Computed values

DFT (r2SCAN) run on C15 NbCr2 finished: E_form = 0.15 eV atom⁻¹ [observed: formation enthalpy = -20.9 kJ/mol, or -0.0722 eV/atom]
DFT-LDA run on BaNiCl6 (space group R-3m, #166) finished: E_form = -1.42 eV atom⁻¹
DFT-LDA run on CoPtCu10 (space group C2/m) (remark: doubtful: it includes the strain energy of another functional's geometry) finished: E_form = 0.06 eV atom⁻¹
DFT (PBEsol) run on Ba2CdSbO6 (space group Fm-3m, #225) finished: E_form = -1.94 eV atom⁻¹
DFT (PBEsol) run on RbTaSCl4 (space group C2, #5) finished: E_form = -1.50 eV atom⁻¹
PET-OMAD-S (machine-learned potential) run on Au7Cu (space group Fmmm) finished: E_form = 0.00 eV atom⁻¹
SevenNet-l3i5 (machine-learned potential) run on Tl2SrPb2Se4 (space group C2/m) (remark: doubtful: it relaxed to a cell whose proportions differ from the given one's by over 8%) finished: E_form = -0.75 eV atom⁻¹
r²SCAN-L run on Y2TeH4 (space group R-3m, #166) finished: E_form = -0.95 eV atom⁻¹
DFT (PBEsol) run on PbGe7 (space group P3m1, #156) finished: E_form = 0.12 eV atom⁻¹
DFT-LDA run on Ag2B2Te3Se (space group C2, #5) finished: E_form = 0.16 eV atom⁻¹
DFT (PBEsol) run on Mg2Au4Se5S3 (space group P1, #1) finished: E_form = -0.41 eV atom⁻¹
DFT (r2SCAN) run on ScAgPtZn (space group F-43m, #216) finished: E_form = -0.65 eV atom⁻¹
LAK run on Si5CGe4 (space group I-4m2, #119) (remark: doubtful: it includes the strain energy of another functional's geometry) finished: E_form = 0.26 eV atom⁻¹
OFR2 run on In4NPAs2 (space group Amm2, #38) (remark: doubtful: it includes the strain energy of another functional's geometry) finished: E_form = -0.14 eV atom⁻¹
DFT-LDA run on Y2CS (space group P63/mmc, #194) finished: E_form = -1.40 eV atom⁻¹
PET-OMAD-S (machine-learned potential) run on Hg3S2Te (space group R3m, #160) finished: E_form = -0.14 eV atom⁻¹